Computed values

Formula; Space group; Case; Functional; Theoretical band gap [eV]
Zr2InN; P63/mmc, No. 194; -; r2SCAN; 0.0
Sc3SbBi2; P-3m1, No. 164; lattice fixed to that of Y3SbBi2; HSE06; 0.0
Ba2As; Fm-3m, No. 225; -; HSEsol; 0.0
CoPt7; Fm-3m, No. 225; -; HSE06; 0.0
Y2PdAg; P4/mmm, No. 123; -1% isotropic strain within the (110) plane; optPBE-vdW; 0.0
Ta2NbWRu2; Cmmm, No. 65; -; HSEsol; 0.0
Hf3VCN3; Pmmm, No. 47; -; LDA; 0.0
Ba2GaO3Br; P4/nmm; on the lattice of Ba2InO3Br; HSE06; 2.9